First-principles data

[RPBE ΔSCF on r2SCAN+rVV10 geometries] gaseous methylgallium (GaMe), C atom (bonded to 3 H and Ga), isolated molecule (remark: its lab check passed, but lacked some of these elements): core-level C 1s binding energy (from the vacuum level, calibrated to one measured line) = 289.26 eV, core-level C 1s binding-energy shift (relative to C bonded to 4 H in gaseous CH4) = -1.58 eV